DFT results

DFT (PBEsol) gives NiPdAg$_3$ (P2/m, #10) a mean separation ⟨d⟩ between palladium and its 12 closest neighbors of 2.798 Å and a mean separation ⟨d⟩ between silver and its 12 closest neighbors of 2.773 Å.
r2SCAN meta-GGA predicts that Al$_2$GaIn$_2$Sb$_5$ (R3m, #160) (at 0.5 GPa) has a volumetric strain of -0.976 %.